Simulation summary

Calculations on electron transport in indium orthoniobate (Pnc2, no. 30) with HSE06+SOC yield an absolute Seebeck coefficient S(T = 600 K) at doping level N = 1e+18 cm⁻³ of -802 uV/K, an absolute Seebeck coefficient S(T = 600 K) at doping level N = 1e+19 cm⁻³ of -603 uV/K, an absolute Seebeck coefficient S(T = 600 K) at doping level N = 1e+20 cm⁻³ of -405 uV/K and an absolute Seebeck coefficient S(T = 600 K) at doping level N = 1e+21 cm⁻³ of -209 uV/K.